Calculated properties

compound & space group & theory & theoretical smallest direct gap [eV] \\
\hline
WMoSTe3 & Pmc2_1, orthorhombic & PBE0@PBE & 1.927 \\